First-principles data

LaAlO3(100) surface (space group I4/mcm), slab thickness = 5.4 Å | GGA-PBE | conduction band minimum below the vacuum level: 2.09 eV
Pt4SSe7, vanadium incorporated on the Pt sublattice (site 1 of 3) in a sheet, 1 in every 8 substituted | GGA-PBEsol (remark: doubtful) | conduction band minimum below the vacuum level: 4.59 eV
alpha-GaTe, 2D sheet, 1 monolayer | PBE0@PBE | conduction band minimum below the vacuum level: 2.94 eV
HfSnO4(110) surface (space group I41md), slab thickness = 9.6 Å | LAK | conduction band minimum below the vacuum level: 5.16 eV
K2TiF6(10-10) surface (space group P-3m1), slab thickness = 15.1 Å | GGA-PBE | conduction band minimum below the vacuum level: 2.61 eV
ScAlN2(11-20) surface (space group R-3m), slab thickness = 7.6 Å | GGA-PBEsol | conduction band minimum below the vacuum level: 3.31 eV
GeSiO4(110) surface (space group C2221), slab thickness = 5.1 Å | DFT-LDA | conduction band minimum below the vacuum level: 4.17 eV
GaAlNP (space group P3m1), (11-20) surface, 7.0 Å film | HSE | conduction band minimum below the vacuum level: 3.41 eV
ferroelectric orthorhombic ZrO2(100) surface, slab thickness = 7.9 Å | GGA-PBEsol | conduction band minimum below the vacuum level: 3.75 eV; vs observed: ZrO2 (phase not stated): electron affinity = 2.4 eV
KLaTi2O6 (space group I-42m), (100) surface, 10.9 Å film | HSE03 | conduction band minimum below the vacuum level: 3.35 eV
NiO(101) surface (space group P42/mmc), slab thickness = 7.3 Å | PBEsol+U | conduction band minimum below the vacuum level: 4.91 eV; vs observed: NiO (Fm-3m): electron affinity = 1.8 eV (given as conduction band level)
SnPtSe4 (space group C2/m), sheet, 2 layers | HSE | conduction band minimum below the vacuum level: 4.70 eV